Simulation summary

## isolated system of one neutral nickel atom and one neutral barium atom, lowest-energy spin-unrestricted solution found
scalar-relativistic r²SCAN results
expectation value of S² (0.3 Å apart): 0.00
expectation value of S² (0.35 Å apart): 0.00
expectation value of S² (0.4 Å apart): 0.00
expectation value of S² (0.45 Å apart): 6.01
expectation value of S² (0.5 Å apart): 6.00
expectation value of S² (0.6 Å apart): 1.01

## an isolated pair of neutral O and Sb atoms, lowest electronic state found, spin-unrestricted
scalar-relativistic r²SCAN results
expectation value of S² (0.5 Å apart): 3.76
expectation value of S² (0.6 Å apart): 3.76
expectation value of S² (0.7 Å apart): 0.76
expectation value of S² (0.8 Å apart): 0.76
expectation value of S² (0.9 Å apart): 3.75
expectation value of S² (1 Å apart): 3.75

## isolated system of one neutral selenium atom and one neutral cadmium atom, lowest-energy spin-unrestricted solution found
scalar-relativistic r²SCAN results
expectation value of S² (0.3 Å apart): 0.00
expectation value of S² (0.35 Å apart): 2.00
expectation value of S² (0.4 Å apart): 1.00
expectation value of S² (0.45 Å apart): 2.01
expectation value of S² (0.5 Å apart): 0.58
expectation value of S² (0.6 Å apart): 2.00

## isolated system of one neutral nitrogen atom and one neutral tellurium atom, lowest-energy spin-unrestricted solution found
scalar-relativistic r²SCAN results
expectation value of S² (0.15 Å apart): 0.75
expectation value of S² (0.2 Å apart): 0.75
expectation value of S² (0.25 Å apart): 0.76
expectation value of S² (0.3 Å apart): 0.76
expectation value of S² (0.35 Å apart): 0.76
expectation value of S² (0.4 Å apart): 3.76

## isolated system of one neutral potassium atom and one neutral zirconium atom, lowest-energy spin-unrestricted solution found
scalar-relativistic r²SCAN results
expectation value of S² (0.6 Å apart): 3.75
expectation value of S² (0.7 Å apart): 0.75
expectation value of S² (0.8 Å apart): 3.76
expectation value of S² (0.9 Å apart): 3.76
expectation value of S² (1 Å apart): 3.76
expectation value of S² (1.1 Å apart): 8.75

## isolated system of one neutral aluminum atom and one neutral rhenium atom, lowest-energy spin-unrestricted solution found
scalar-relativistic r²SCAN results
expectation value of S² (2 Å apart): 6.15
expectation value of S² (2.2 Å apart): 6.30

## an isolated pair of neutral Cr and Os atoms, lowest electronic state found, spin-unrestricted
scalar-relativistic r²SCAN results
expectation value of S² (0.7 Å apart): 2.07
expectation value of S² (0.8 Å apart): 2.05
expectation value of S² (0.9 Å apart): 2.05
expectation value of S² (1 Å apart): 2.06
expectation value of S² (1.1 Å apart): 2.04
expectation value of S² (1.2 Å apart): 2.01

## an isolated pair of neutral He and Nb atoms, lowest electronic state found, spin-unrestricted
scalar-relativistic r²SCAN results
expectation value of S² (0.07 Å apart): 8.75
expectation value of S² (0.1 Å apart): 8.75
expectation value of S² (0.125 Å apart): 8.75
expectation value of S² (0.15 Å apart): 8.75
expectation value of S² (0.2 Å apart): 8.75
expectation value of S² (0.25 Å apart): 8.75

## an isolated pair of neutral Mo and Sb atoms, lowest electronic state found, spin-unrestricted
scalar-relativistic r²SCAN results
expectation value of S² (1.4 Å apart): 1.11
expectation value of S² (1.5 Å apart): 3.77
expectation value of S² (1.6 Å apart): 3.79
expectation value of S² (1.8 Å apart): 3.82
expectation value of S² (2 Å apart): 3.92
expectation value of S² (2.2 Å apart): 4.22

## isolated system of one neutral argon atom and one neutral niobium atom, lowest-energy spin-unrestricted solution found
scalar-relativistic r²SCAN results
expectation value of S² (0.25 Å apart): 3.82
expectation value of S² (0.3 Å apart): 3.76
expectation value of S² (0.35 Å apart): 3.75
expectation value of S² (0.4 Å apart): 0.78
expectation value of S² (0.45 Å apart): 0.78
expectation value of S² (0.5 Å apart): 3.75

## an isolated pair of neutral V and Bi atoms, lowest electronic state found, spin-unrestricted
scalar-relativistic r²SCAN results
expectation value of S² (1.3 Å apart): 6.10
expectation value of S² (1.4 Å apart): 6.08
expectation value of S² (1.5 Å apart): 6.12
expectation value of S² (1.6 Å apart): 6.13
expectation value of S² (1.8 Å apart): 6.18
expectation value of S² (2 Å apart): 2.46

## isolated system of one neutral chlorine atom and one neutral selenium atom, lowest-energy spin-unrestricted solution found
scalar-relativistic r²SCAN results
expectation value of S² (0.5 Å apart): 8.75
expectation value of S² (0.6 Å apart): 3.76
expectation value of S² (0.7 Å apart): 3.76
expectation value of S² (0.8 Å apart): 3.76
expectation value of S² (0.9 Å apart): 0.76
expectation value of S² (1 Å apart): 0.76